We ran rev-vdW-DF2 on the dissociation of adsorbed CH$_{3}$CH$_{2}$OH into CH$_{3}$CH$_{2}$O* and H* on Ru(0001) bearing 1.3 2,4-dimethylpentadienyl per nm² (1.59 nm² cell, dmpd: 2,4-dimethylpentadienyl) (remark: this method missed its lab check on clean surfaces' barriers; the clean surface's cell may differ in width) and found that its change in apparent activation energy relative to the clean surface, both measured from the gas phase is 0.02 eV.